W substituting for Cu at the Al-terminated θ-CuAl₂(001)/bilayer graphene coincidence interface (solute coverage of one atom per 1.08 nm², surface unit cells matched 3:20, relative rotation 15°, 3.5% and -0.4% strain on graphene) was studied in r2SCAN+rVV10 (remark: not checked against measurements; an idealized interface, with no sites tried inside the graphene), where its free surface segregation energy, bulk CuAl₂ substitutional site → CuAl₂ fracture surface (negative when surface-bound) equals -0.13 eV.
Within DFT (r2SCAN), Ti substituting for Cu at the coincidence interface of Al-terminated θ-CuAl2(001) with TiN(001) (one solute atom per 0.72 nm², matched at 1:4 surface cells, rotated by 0°, TiN strained by 0.3% and 0.3%) (remark: not checked against measurements; an idealized interface, with no sites tried inside the TiN; may depend strongly on the coverage) is found to have a free surface segregation energy, bulk CuAl₂ substitutional site → CuAl₂ fracture surface (negative when surface-bound) of -0.37 eV.